DFT results

Within r2SCAN, triclinic Au₂BaSeSiTe₃ (space group P1) (+0.8% uniaxial strain parallel to [100]) is found to have a total energy per atom referenced to zero strain of 0.147 meV per atom and a uniaxial stress (+ tensile, − compressive) of 0.181 GPa.

rhombohedral B₅P₃Sb₂ (space group R3m) (under biaxial strain of +3% in the (0001) plane, other dimensions fixed) was studied in r2SCAN, where its total energy per atom referenced to zero strain equals 26.29 meV per atom and its avg. in-plane stress (+ = tension) equals 9.237 GPa.

cinnabar (HgS) ((101̄0) in-plane biaxial strain of -4.5%) was studied in r2SCAN+D3(BJ), where its total energy per atom referenced to zero strain equals 16.52 meV per atom and its avg. in-plane stress (+ = tension) equals -2.598 GPa.

Within PBEsol, tetragonal At₂CsFr (space group P4/mmm) (under biaxial strain of +1.6% in the (001) plane, other dimensions fixed) is found to have a total energy per atom referenced to zero strain of 2.216 meV per atom and an avg. in-plane stress (+ = tension) of 0.426 GPa.

orthorhombic Cs₂GeP₂ (space group Ibam) ((100) in-plane biaxial strain of -1.2%) was studied in r2SCAN+SOC, where its total energy per atom referenced to zero strain equals 1.769 meV per atom and its avg. in-plane stress (+ = tension) equals -0.688 GPa.

Within PET-MAD-S 1.6+D3(BJ) (machine-learned potential), orthorhombic ordered Hf₀.₅Ti₀.₅SiO₄ (space group C222) ([010] axis strained by -2.25%, remaining dimensions unchanged) is found to have a total energy per atom referenced to zero strain of 5.397 meV per atom and a uniaxial stress (+ tensile, − compressive) of -7.334 GPa.

rhombohedral BeHg₂Te₄Zn (space group R3m) ((101̄0) in-plane biaxial strain of +1.2%) was studied in MACE-MPA-0 (machine-learned potential), where its total energy per atom referenced to zero strain equals 1.954 meV per atom and its avg. in-plane stress (+ = tension) equals 0.821 GPa.

tetragonal Pd₅Ti₃ (space group P4/mmm) ((110) in-plane biaxial strain of -0.8%) was studied in HSE12s, where its total energy per atom referenced to zero strain equals 2.024 meV per atom and its avg. in-plane stress (+ = tension) equals -2.731 GPa.

Within PET-MAD-S 1.6 (machine-learned potential), Al2SSe2 (space group Cc) (+2% biaxial strain in the (010) plane) is found to have a total energy per atom referenced to zero strain of 4.352 meV per atom and an avg. in-plane stress (+ = tension) of 1.399 GPa.

monoclinic ordered ZnS₀.₄Se₀.₂Te₀.₄ (space group Cm) ((001) in-plane biaxial strain of -2%) was studied in r2SCAN+rVV10, where its total energy per atom referenced to zero strain equals 5.963 meV per atom and its avg. in-plane stress (+ = tension) equals -2.096 GPa.

Within HISS, rhombohedral ordered HgSe₀.₅Te₀.₅ (space group R3m) (under biaxial strain of +4.5% in the (112̄0) plane, other dimensions fixed) is found to have a total energy per atom referenced to zero strain of 41.00 meV per atom and an avg. in-plane stress (+ = tension) of 4.131 GPa.

Within PET-OMAD-S (machine-learned potential), orthorhombic H₂HfSe (space group Pmn2₁) (-1% uniaxial strain parallel to [100]) is found to have a total energy per atom referenced to zero strain of 0.534 meV per atom and a uniaxial stress (+ tensile, − compressive) of -1.554 GPa.

Within rVV10, hexagonal ordered W₀.₇₅Mo₀.₂₅Se₂ (space group P6̄m2) ((0001) in-plane biaxial strain of +2.4%) is found to have a total energy per atom referenced to zero strain of 14.89 meV per atom and an avg. in-plane stress (+ = tension) of 4.487 GPa.

orthorhombic ordered Sc₀.₇₅In₀.₂₅N (space group Pmmm) ((010) in-plane biaxial strain of +1.2%) was studied in r2SCAN, where its total energy per atom referenced to zero strain equals 3.841 meV per atom and its avg. in-plane stress (+ = tension) equals 4.475 GPa.

Within r2SCAN, tetragonal ordered TiPtGe₀.₅Si₀.₅ (space group P4̄m2) ((001) in-plane biaxial strain of -2.4%) is found to have a total energy per atom referenced to zero strain of 13.66 meV per atom and an avg. in-plane stress (+ = tension) of -5.234 GPa.

face-centered cubic Au ((111) in-plane biaxial strain of -3%) was studied in LDA (remark: doubtful), where its total energy per atom referenced to zero strain equals 23.06 meV per atom.